* CdGeNAs [No. 156]: HSE06 hybrid DFT computed widest gap near the Fermi level 0.841 eV, computed gap between filled and empty levels 0.841 eV